Simulation summary

Within B3LYP, AlIn<sub>2</sub>AsSb<sub>2</sub> in Imm2, no. 44 (ε<sub>biax</sub> = -4.5% in the (001) plane, all other strains zero) is found to have a computed lowest direct bandgap of 1.117 eV.
Within PET-OMat-S (machine-learned potential), NaAsTe2 in P4/mbm (at 4.5 GPa) is found to have a mean atomic volume of 24.1 Å3/atom.